Calculated properties

crystal & symmetry & system & method & remark & result \\
\hline
Pm-3m Ti3AlN(100) on P-3m1 BaMg2Bi2(0001) & - & - & r²SCAN+rVV10 & - & shortest nearest-neighbour distance across the interface 2.68 angstrom; dipole-induced potential shift at the interface 0.858 eV \\
ZnAl$_{2}$O$_{4}$(100) grown on SrO(100) & - & - & r²SCAN+rVV10 with HSE06 band edges & - & ΔE$_{v}$ (ZnAl$_{2}$O$_{4}$ relative to SrO) -1.65 eV; ΔE$_{c}$ (ZnAl$_{2}$O$_{4}$ relative to SrO) -0.386 eV \\
Sr$_{2}$In$_{2}$O$_{5}$(100) grown on CuGaSe$_{2}$(101) & - & - & r²SCAN+rVV10 with HSE06 band edges & - & ΔE$_{v}$ (Sr$_{2}$In$_{2}$O$_{5}$ relative to CuGaSe$_{2}$) -0.784 eV; ΔE$_{c}$ (Sr$_{2}$In$_{2}$O$_{5}$ relative to CuGaSe$_{2}$) 0.150 eV \\
monolayer SnS stacked on monolayer MoSSe & - & - & HSE06 with r²SCAN's spin-orbit shift & - & theoretical energy gap of MoSSe 1.94 eV; theoretical energy gap of SnS 2.13 eV \\
Au(111)/1L-HfSe$_{2}$ & - & - & r²SCAN+rVV10 & - & unrelaxed W$_{sep}$ 0.556 J/m^2; vertical distance between the monolayer and the surface 2.89 angstrom; WF of the contact 5.32 eV; vacuum level shift on adding the 2D layer -0.376 eV \\
monolayer WS2 on NbC(100) & - & - & r²SCAN+rVV10 & - & unrelaxed W$_{sep}$ 0.633 J/m^2; vertical distance between the monolayer and the surface 3.02 angstrom; WF of the contact 3.69 eV; vacuum level shift on adding the 2D layer 0.384 eV \\
zinc titanium nitride & No. 156 & - & r2SCAN & - & volumetric mass density 5.54 g/cc; formation energy ΔE$_{cp}$ relative to the most competing phases 44 meV per atom; atomization energy per atom 4.95 eV per atom \\
monolayer ZrSSe stacked on monolayer MoTe$_{2}$ & - & - & r²SCAN+rVV10 & unreliable, as it has next to no gap & interlayer binding energy per unit area 15.9 meV Å⁻²; vertical distance between the layers 3.62 angstrom; interface dipole (ID) 0.208 eV \\
Ti6ZnIn & Pm-3 & - & r2SCAN & - & total magnetic moment per atom 0.00 Bohr magnetons per atom \\
ScB$_{2}$(10$\bar{1}$1) on Au(111) & - & - & r²SCAN+rVV10 & - & work of interfacial separation 2.57 J/m^2; shortest nearest-neighbour distance across the interface 2.22 angstrom; contact potential difference Φ(ScB$_{2}$) − Φ(Au) -1.36 eV \\
Na(111) on LaNi$_{2}$(111), lattice match 2 & - & - & r²SCAN+rVV10 & - & work of interfacial separation 0.915 J/m^2; shortest nearest-neighbour distance across the interface 2.98 angstrom; contact potential difference Φ(Na) − Φ(LaNi$_{2}$) -0.641 eV \\
Pd(100) on ScAlCO(01$\bar{1}$2) & - & - & r²SCAN+rVV10 & - & shortest nearest-neighbour distance across the interface 2.10 angstrom; dipole-induced potential shift at the interface 1.64 eV \\
titanium vanadium germanide Ti$_{3}$V$_{2}$Ge$_{3}$ & No. 193 & (10$\bar{1}$0) surface plane & r2SCAN & - & work function Φ 4.88 eV \\
TiSi(210) on LaH$_{2}$(111) & - & - & r²SCAN+rVV10 & - & work of interfacial separation 1.80 J/m^2; shortest nearest-neighbour distance across the interface 1.85 angstrom; contact potential difference Φ(TiSi) − Φ(LaH$_{2}$) 1.86 eV \\
Ag(111) on Ti2N(101) (anti-rutile structure) & - & - & r²SCAN+rVV10 & - & work of separation (WoS) 2.19 J/m^2; W$_{ad}$ (capped at 2γ_metal) 2.19 J/m^2; θ$_{c}$ 39.5 deg; interface distance d$_{int}$ 2.26 angstrom \\
RbLaO$_{2}$(10$\bar{1}$4) grown on Ge(110) & - & - & r²SCAN+rVV10 with HSE06 band edges & - & ΔE$_{v}$ (RbLaO$_{2}$ relative to Ge) -2.06 eV; ΔE$_{c}$ (RbLaO$_{2}$ relative to Ge) 2.02 eV \\
P63/mmc Os(0001) on P63/mmc V2AlC(0001) & - & - & r²SCAN+rVV10 & - & work of interfacial separation 6.25 J/m^2; shortest nearest-neighbour distance across the interface 2.38 angstrom; contact potential difference Φ(Os) − Φ(V$_{2}$AlC) 0.526 eV \\
cobalt aluminum germanide Co$_{6}$AlGe & No. 123 & - & r2SCAN & - & total magnetic moment per atom 1.15 Bohr magnetons per atom \\
BiGaO$_{3}$(100) grown on Ba$_{2}$ZnSb$_{2}$(010) & - & - & r²SCAN+rVV10 with HSE06 band edges & - & ΔE$_{v}$ (BiGaO$_{3}$ relative to Ba$_{2}$ZnSb$_{2}$) -2.29 eV; ΔE$_{c}$ (BiGaO$_{3}$ relative to Ba$_{2}$ZnSb$_{2}$) 0.0391 eV \\
amorphous HfO$_{2}$ with an Al$_{3}$W metal gate & - & - & r2SCAN & a learned potential made the glass; this method failed a lab check: effective work function on HfO₂ & gate electrode EWF 3.45 eV \\
LiPd(10$\bar{1}$0) on a CsGeI$_{3}$(11$\bar{2}$0) substrate, lattice match 2 & - & - & r²SCAN+rVV10 with HSE06 band edges & this method failed a lab check: a barrier's change between two metals on one substrate & barrier height Φ$_{Bn}$ 0.476 eV; barrier height Φ$_{Bp}$ 0.592 eV \\
PtS$_{2}$(0001) on TiO$_{2}$(100) (P4$_{2}$/mnm) & - & - & r²SCAN+rVV10 & - & work of interfacial separation 0.280 J/m^2; shortest nearest-neighbour distance across the interface 3.04 angstrom; dipole-induced potential shift at the interface -0.0703 eV \\
Sc$_{3}$Ga$_{4}$ intermetallic & No. 71 & - & r2SCAN & the magnetic order is undecided & maximum local moment m$_{max}$ 0.22 μB; magnetic polarization J 0.00 T; unsigned degree of spin polarisation at E$_{F}$ 0.00 %; E(lowest non-FM order) − E(FM) -1 meV per magnetic atom \\
MgTe$_{2}$(110) grown on ZnSe(110) & - & - & r²SCAN+rVV10 with HSE06 band edges & - & ΔE$_{v}$ (MgTe$_{2}$ relative to ZnSe) 0.533 eV; ΔE$_{c}$ (MgTe$_{2}$ relative to ZnSe) -0.0667 eV \\
F-43m InSb(110) on Fm-3m SrO(100) & - & - & r²SCAN+rVV10 with HSE06 band edges & - & ΔE$_{v}$ (InSb relative to SrO) 2.25 eV; ΔE$_{c}$ (InSb relative to SrO) -2.43 eV \\
BaMgF$_{4}$(010) grown on CuGaSe$_{2}$(110) & - & - & r²SCAN+rVV10 with HSE06 band edges & - & ΔE$_{v}$ (BaMgF$_{4}$ relative to CuGaSe$_{2}$) -5.13 eV; ΔE$_{c}$ (BaMgF$_{4}$ relative to CuGaSe$_{2}$) 2.97 eV \\
MgSe$_{2}$(100) grown on CaS(100) & - & - & r²SCAN+rVV10 with HSE06 band edges & - & ΔE$_{v}$ (MgSe$_{2}$ relative to CaS) -0.0462 eV; ΔE$_{c}$ (MgSe$_{2}$ relative to CaS) -0.776 eV \\
Y$_{2}$C(0001) on a rhombohedral Ga$_{2}$O$_{3}$(0001) substrate, lattice match 2 & - & - & r²SCAN+rVV10 with HSE06 band edges & this method failed a lab check: a barrier's change between two metals on one substrate & barrier height Φ$_{Bn}$ -0.483 eV; barrier height Φ$_{Bp}$ 5.12 eV \\
Im-3m Li(100) on Pnma IrGe(101) & - & - & r²SCAN+rVV10 & - & work of interfacial separation 2.51 J/m^2; shortest nearest-neighbour distance across the interface 2.38 angstrom; contact potential difference Φ(Li) − Φ(IrGe) -1.93 eV \\
Sr$_{2}$TiO$_{4}$(001) grown on SnO$_{2}$(100) & - & - & r²SCAN+rVV10 with HSE06 band edges & - & ΔE$_{v}$ (Sr$_{2}$TiO$_{4}$ relative to SnO$_{2}$) 2.03 eV; ΔE$_{c}$ (Sr$_{2}$TiO$_{4}$ relative to SnO$_{2}$) 2.71 eV \\
MgO(100) grown on NiO(100) & - & - & r²SCAN+rVV10 with HSE06 band edges & - & ΔE$_{v}$ (MgO relative to NiO) -1.21 eV; ΔE$_{c}$ (MgO relative to NiO) 0.856 eV \\
R-3m SrZrN2(10-14) on P42/mnm TiO2(100) & - & - & r²SCAN+rVV10 & - & work of interfacial separation 0.815 J/m^2; shortest nearest-neighbour distance across the interface 2.55 angstrom; dipole-induced potential shift at the interface -2.57 eV \\